GAM gives Ga4ZnAs4S in No. 160 a formation energy of -0.4 eV per atom. r²SCAN predicts that Al3PdTi2 in No. 166 has a magnetic moment of 0.4 μB per atom. GGA-PBEsol predicts that AgYNa2IBr5 in No. 1 (remark: doubtful: the cell and its end members may not have kept one structure) has an energy of mixing from Na2YAgI6 and Na2YAgBr6 in the R3 structure of 0.227 meV/atom. GGA-PBEsol gives AgAu2Nb in No. 123 (remark: without LO-TO splitting) a highest zone-center phonon of 201 cm⁻¹.